DFT results

Formula  Theory  Remark  Formation energy (against H2O(g), SiH4(g) and H2(g)) [eV]
SiH2OH adsorbed on Ru(10-15)  r2SCAN+rVV10//rev-vdW-DF2  the same calculation in rev-vdW-DF2 missed its lab check; a bond is so stretched that an adsorbate may be little more than its pieces; some starts fell apart, so it may be short-lived  -3.61